Simulation summary

Crystal & Space group & System & Theory & Result & measured \\
\hline
MoCrGaTe4 & R3m & - & r²SCAN & mass per unit volume 6.68 g/cm³; energy above the convex hull of competing phases 76 meV per atom; E_coh 3.33 eV atom⁻¹ & - \\
MoCu3O3 & Pmma & - & r²SCAN & mass per unit volume 6.21 g/cm³; energy above the convex hull of competing phases 49 meV per atom; E_coh 4.83 eV atom⁻¹; electronic DOS g(EF) 0.19 per eV per atom & - \\
BiS & P-3m1 & - & optB86b-vdW & mass per unit volume 7.31 g/cm³; energy above the convex hull of competing phases 28 meV per atom; electronic DOS g(EF) 0.09 per eV per atom & BiS (phase not stated): density 7.7 g/cm³ \\
Zr2CuN3 & P-6m2 & - & r²SCAN & mass per unit volume 5.96 g/cm³; energy above the convex hull of competing phases 119 meV per atom; E_coh 6.23 eV atom⁻¹ & - \\
AlGe2N3 & Pca21 & - & r²SCAN & mass per unit volume 4.70 g/cm³; energy above the convex hull of competing phases 83 meV per atom; E_coh 4.84 eV atom⁻¹ & - \\
AgAsSe3 & Pca21 & - & r²SCAN+rVV10 & mass per unit volume 5.40 g/cm³; energy above the convex hull of competing phases 68 meV per atom; E_coh 2.92 eV atom⁻¹ & - \\
YGe3N3 & C2 & - & r²SCAN & mass per unit volume 5.29 g/cm³; energy above the convex hull of competing phases 163 meV per atom; E_coh 4.78 eV atom⁻¹; electronic DOS g(EF) 0.05 per eV per atom & - \\
Ca3Ag4Si3 & Cm & - & r²SCAN & mass per unit volume 4.87 g/cm³; energy above the convex hull of competing phases 39 meV per atom; E_coh 3.54 eV atom⁻¹; electronic DOS g(EF) 0.30 per eV per atom & - \\
Ti4C & C2/m & - & r²SCAN & mass per unit volume 4.56 g/cm³; energy above the convex hull of competing phases 22 meV per atom; E_coh 5.70 eV atom⁻¹; electronic DOS g(EF) 0.52 per eV per atom & - \\
AlFeO3 & R3c & - & r²SCAN & mass per unit volume 4.71 g/cm³; energy above the convex hull of competing phases 39 meV per atom; E_coh 5.81 eV atom⁻¹ & - \\
Ta3AlN6 & Pnma & - & r²SCAN & mass per unit volume 9.40 g/cm³; energy above the convex hull of competing phases 132 meV per atom; E_coh 6.83 eV atom⁻¹ & - \\
LaGeNbSe5 & P21 & - & r²SCAN+rVV10 & mass per unit volume 5.69 g/cm³; energy above the convex hull of competing phases 123 meV per atom; E_coh 4.66 eV atom⁻¹ & - \\
RhOCl & P63mc & - & r²SCAN & mass per unit volume 5.58 g/cm³; energy above the convex hull of competing phases 283 meV per atom; E_coh 3.80 eV atom⁻¹ & - \\
WRu2O6 & P-421m & treated as non-magnetic & r²SCAN & mass per unit volume 8.31 g/cm³; E_coh 5.75 eV atom⁻¹; electronic DOS g(EF) 0.401 per eV per atom & - \\
TiZr2N4 & R-3m & - & r²SCAN & mass per unit volume 5.84 g/cm³; energy above the convex hull of competing phases 228 meV per atom; E_coh 6.58 eV atom⁻¹ & - \\
Sn2ZnAgTa2TiGe & Pmm2 & - & r²SCAN & mass per unit volume 10.26 g/cm³; energy above the convex hull of competing phases 297 meV per atom; E_coh 4.38 eV atom⁻¹; electronic DOS g(EF) 0.43 per eV per atom & - \\
Mn2SrGe & Cmcm & - & r²SCAN & mass per unit volume 4.87 g/cm³; energy above the convex hull of competing phases 181 meV per atom; E_coh 3.28 eV atom⁻¹; electronic DOS g(EF) 0.31 per eV per atom & - \\
MoLa3O6 & C2/m & - & r²SCAN & mass per unit volume 5.96 g/cm³; energy above the convex hull of competing phases 67 meV per atom; E_coh 6.67 eV atom⁻¹ & - \\
Ta3TiO6 & R-3 & - & r²SCAN+U+rVV10 & mass per unit volume 8.82 g/cm³; energy above the convex hull of competing phases 26 meV per atom & - \\
orthorhombic TiCaO3 & Pnma & - & r²SCAN & mass per unit volume 4.06 g/cm³; energy above the convex hull of competing phases -32 meV per atom; E_coh 6.50 eV atom⁻¹ & density 4.1 g/cm³ (orthorhombic) \\
HfBa3Se5 & P4/mbm & - & r²SCAN & mass per unit volume 5.56 g/cm³; energy above the convex hull of competing phases 67 meV per atom; E_coh 4.87 eV atom⁻¹ & - \\
CoCuBi2O6 & I4/m & - & r²SCAN+U+rVV10 & mass per unit volume 9.32 g/cm³; energy above the convex hull of competing phases 132 meV per atom & - \\
MgTe & Pm-3n & - & r²SCAN+rVV10 & mass per unit volume 3.05 g/cm³; E_coh 3.04 eV atom⁻¹ & MgTe (phase not stated): cohesive energy 132 kcal/mol (four-coordinate structure); MgTe (wurtzite, P63mc): density 3.85 g/cm³ \\
Li2TaO3 & P21/m & - & r²SCAN & mass per unit volume 7.06 g/cm³; energy above the convex hull of competing phases 111 meV per atom; E_coh 5.83 eV atom⁻¹ & - \\
Ti3ScSb4 & R-3m & - & r²SCAN+rVV10 & mass per unit volume 6.54 g/cm³; energy above the convex hull of competing phases 80 meV per atom; E_coh 4.40 eV atom⁻¹; electronic DOS g(EF) 0.66 per eV per atom & - \\
In2AuZr2 & P4/m & - & r²SCAN & mass per unit volume 9.60 g/cm³; energy above the convex hull of competing phases 122 meV per atom; E_coh 4.34 eV atom⁻¹; electronic DOS g(EF) 0.42 per eV per atom & - \\
YCu3AlTc3O12 & R-3 & - & r²SCAN+U & mass per unit volume 6.41 g/cm³; energy above the convex hull of competing phases 33 meV per atom & - \\
Cu4CaO6 & P-1 & - & r²SCAN+U+rVV10 & mass per unit volume 4.98 g/cm³; energy above the convex hull of competing phases 159 meV per atom & - \\
Nb4Si3 & Pnma & - & r²SCAN & mass per unit volume 6.83 g/cm³; energy above the convex hull of competing phases 39 meV per atom; E_coh 6.34 eV atom⁻¹; electronic DOS g(EF) 0.57 per eV per atom & - \\
Lu2VO5 & P21/m & - & r²SCAN+U & mass per unit volume 7.55 g/cm³; energy above the convex hull of competing phases 52 meV per atom & - \\
Ag2Zn2O5 & C2 & - & r²SCAN & mass per unit volume 5.85 g/cm³; energy above the convex hull of competing phases 82 meV per atom; E_coh 3.26 eV atom⁻¹; electronic DOS g(EF) 0.17 per eV per atom & - \\
CuCs2O3 & Cmcm & - & r²SCAN & mass per unit volume 4.71 g/cm³; energy above the convex hull of competing phases 205 meV per atom; E_coh 3.23 eV atom⁻¹ & - \\